DFT results

Task: estimate the r²SCAN result for an In atom (neighbours O at 2.11, 2.15, 2.17, 2.22, 2.27 and 2.29 Å; nearest metal In at 3.06 Å) in amorphous InGaZnO4 (defect-free, quenched sample 8) (remark: not checked against measurements; a learned potential made the glass).
Answer: In 1s BE shift (initial state only) vs. mean In BE of the defect-free film -0.12 eV

Q: What does rev-vdW-DF2//r2SCAN+rVV10 give for the reaction Hf(NMe2)4 → Hf(NMe2)3* + NMe2* (Hf(NMe2)4 = tetrakis(dimethylamido)hafnium) at a full inhibitor layer of (dimethylamino)trimethylsilane (bound by SiMe3(NMe2) + H* → SiC3H9* + C2H7N; 2.7 per nm²), less one molecule per cell, on amorphous MoO3 with 4.1 OH per nm² (a model of molybdenum's native oxide) (1.46 nm² cell) (remark: not checked against measurements; one patch of a glass that a learned potential made)?
A: The reaction energy from the separated reactants to the adsorbed products is -0.75 eV.

Q: What does HSE06-D3(BJ)//r2SCAN+rVV10 give for the etch step *HfCl + HCl(g) → *HfCl-Cl + H (on 1 O) (HCl splitting its H-Cl bond; once the site has reacted with 1 HCl) on bare monoclinic HfO2(001) (1.06 nm² cell) (remark: not checked against measurements; other bonds change too; the surface is metastable, as it has a lower form)?
A: The energy of the lowest-lying product found for the same dissociation relative to the separated reactants (connectivity may differ from that written) is -1.55 eV.

Task: estimate the transition-state theory on rev-vdW-DF2//r2SCAN+rVV10 result for the reaction O-H* + WF6 → O-WF5* + HF on amorphous Al2O3 with 7.2 OH per nm² (1.11 nm² cell, gas at 10 Pa) (remark: this method missed its lab check on sticking probabilities; a higher saddle may lie on the way; includes a surface proton's move; one patch of a glass that a learned potential made; other bonds change too; the slab has a lower form).
Answer: Arrhenius activation energy referenced to the adsorbed state at 250 °C 0.91 eV and decadic logarithm of the rate coefficient in s⁻¹ for reaction out of the adsorbed state at 250 °C 5.2

Task: estimate the r2SCAN+rVV10 result for a gain peak (mostly the N-H stretch of weakly hydrogen-bonded NH bonded to two Si) in the infrared difference spectrum (after less before, reacting groups only, field normal to the surface, 20 cm-1 line width) of the step N-H* + SiMe3(NMe2) → N-SiMe3* + HNMe2 on NH2-functionalized (101) face of α-cristobalite SiO2 (4.9 groups/nm²) (supercell cross-section 1.6 nm²) (remark: such values missed their lab check in r2SCAN+rVV10; one of several forms of this termination; the product may have lower forms).
Answer: harmonic vibrational wavenumber ν̃ 3402 cm-1

Task: estimate the PBEsol (partly with r2SCAN force constants) + T-matrix and Boltzmann transport result for the aluminum interstitial in silicon (charge state +1, free-carrier scattering neglected, defect concentration 1 × 10²⁰ cm⁻³, T = 300 K, RTA) (remark: the same calculation in r2SCAN missed its lab check on dopants that give free carriers; from a small supercell, whose images affect the defect strongly).
Answer: phonon frequency at 50% cumulative lattice thermal conductivity 1.6 THz and Λph at 50% cumulative κph 1400 nm

Task: estimate the r2SCAN ΔSCF on r2SCAN+rVV10 geometries result for a surface W atom (bonded to 10 W, and to N and C of the adsorbate; 0.1 Å above the adsorbate-free surface's top heavy atom; one of 2 alike) beside intact adsorbed 1,3-dimethylimidazol-2-ylidene on bare W(110) (coverage 0.88 per nm²) (remark: its lab check passed, but had no case like this).
Answer: Fermi-referenced W 4f7/2 XPS binding energy calibrated to a single measured peak 31.49 eV, W 4f7/2 BE shift from the substrate signal 0.10 eV, initial-state component of the W 4f7/2 binding energy shift with respect to the substrate line 0.19 eV and final-state contribution to the W 4f7/2 core-level shift relative to the substrate peak -0.09 eV

Q: What does ωB97M-V/SMD//B3LYP-D4 give for the aqueous cleavage of the Si-O bond of Si(CH3)3-OSiH3 (a cluster model of a low-k organosilicate) by water (helped by ethylenediamine) (3 further explicit waters, etchant at 1 mol/L, associative path) (remark: this method missed its lab check)?
A: The Gibbs free energy barrier at 25 °C (largest rise from the reactants or any preceding minimum) is 87.1 kJ/mol, the log10 of the per-bond transition state theory rate in s⁻¹ at 25 °C in 1 M etchant is -2.5 and the decimal logarithm of the second-order Eyring rate coefficient per bond in dm³ mol⁻¹ s⁻¹ at 25 °C and infinite dilution is -2.5.